With VASP (mBJ), we obtain for a 8-µm-thick 2H-GaN drift layer doped to 3 × 10¹⁶ cm⁻³ a V_(BR) of 882 V and a v_drift of electrons at breakdown of 0.808 10⁷ cm/s. Calculations on 10 µm of 2H-C, doped to 5e16 cm⁻³ with Quantum ESPRESSO (PBE) yield a V_(BR) of 741 V, a critical electric field strength Ecr of 4.87 MV/cm and a hole impact-ionization threshold Eth of 6.40 eV.